At the PBEsol on rescaled r²SCAN geometries level, a suspended (111)-oriented film, 3.95 nm in thickness, of cubic Rh (space group Fm-3m) (18-layer slab) (remark: functionals differ widely on its moments) shows a N(EF) of 1.30 states/(eV atom). According to r²SCAN+rVV10 on r²SCAN geometries, the recoil ejection of SO2 from the surface of monolayer MoS2 with 11.5 O per nm² added (whole SO2 group kicked along the outward surface normal, 2 S–O bonds to the surface, group's S atom 3.55 Å below the topmost atom, 1.40 nm² cell, 0 K) (remark: not checked against measurements) has a rigid separation energy of neutral SO2 from the surface (no atoms relaxed) of 4.97 eV. At the BEEF-vdW on rev-vdW-DF2 geometries level, an ordered monolayer of the amine C4H11N (R-NH2 → RNH2*, R = butyl) on pristine Au(111) (Γ = 5.49 molecules nm⁻², 2/cell) (remark: not checked against measurements; without the herringbone reconstruction; not every molecule is bonded to the surface) shows a SAM formation energy per molecule vs the unfunctionalized surface and gas-phase precursor (negative if exothermic) of -0.57 eV. According to r²SCAN, Al on Si's site with added H near the interface of nitrided SiO2 on 4H-SiC(11-20) (Δz = 2.1 Å into 4H-SiC from interface 1) (remark: one site in one model; its depth differs with its charge; not checked against measurements) has a reaction energy ΔE for passivation with H2 molecules as the atom reservoir (ΔE < 0 if exothermic, EF at midgap in 4H-SiC) of -0.50 eV.